{"compound": "NbMoSi4", "space_group": "P4/mmm", "method": "r2SCAN", "atomic volume [Å³/atom]": 14}
{"compound": "rhombohedral Ga6MoO12", "space_group": "R-3", "method": "r2SCAN", "atomic volume [Å³/atom]": 10}
{"compound": "Dy3YO6", "space_group": "Ia-3", "method": "HSE06", "atomic volume [Å³/atom]": 15}
{"compound": "ZnInAlO4", "space_group": "P2/m", "method": "r2SCAN", "atomic volume [Å³/atom]": 11}
{"compound": "orthorhombic Mg2O3V", "space_group": "Immm", "method": "r2SCAN+U", "atomic volume [Å³/atom]": 10}
{"compound": "Rb3Cu5Se5", "space_group": "Cmcm", "method": "r2SCAN+rVV10", "atomic volume [Å³/atom]": 29}
{"compound": "Tl2SiTe2Se", "space_group": "P21/c", "method": "r2SCAN+rVV10", "atomic volume [Å³/atom]": 31}
{"compound": "Y4GaSe3", "space_group": "I4/mmm", "method": "r2SCAN", "atomic volume [Å³/atom]": 24}
{"compound": "hexagonal AlBS3", "space_group": "P63", "method": "r2SCAN", "atomic volume [Å³/atom]": 25}
{"compound": "monoclinic CdMgSb4Zn2", "space_group": "P21", "method": "r2SCAN", "atomic volume [Å³/atom]": 27}
{"compound": "ScOI", "space_group": "Pmmn", "method": "r2SCAN+rVV10", "atomic volume [Å³/atom]": 23}
{"compound": "tetragonal BaFInSb", "space_group": "P4/nmm", "method": "r2SCAN+rVV10", "atomic volume [Å³/atom]": 27}